First-principles data

- gaseous SiH(NsBu2), name: (di-sec-butylamido)hydridosilicon: r²SCAN-D4//ωB97X-D3(BJ) (remark: not checked against measurements; more diffuse functions might bind the anion more) adiabatic electron affinity 0.34 eV, anion vertical electron detachment energy (VEDE) 0.44 eV
- gaseous Nb(SH)2, name: bis(sulfanyl)niobium: r²SCAN-D4//ωB97X-D3(BJ) (remark: not checked against measurements; a ground state's spin is unsure) adiabatic electron affinity 1.46 eV, anion vertical electron detachment energy (VEDE) 1.90 eV